Q: What does r2SCAN+rVV10 give for NbP(101) deposited on cubic CdS(110)?
A: The minimum distance across the interface d_min is 2.47 Å and the dipole-induced potential shift at the interface is -0.25 eV.

Q: What does r2SCAN+rVV10 give for Ti₃AlC(100) deposited on Ag₂GeS₃(110)?
A: The minimum distance across the interface d_min is 2.03 Å and the dipole-induced potential shift at the interface is -0.55 eV.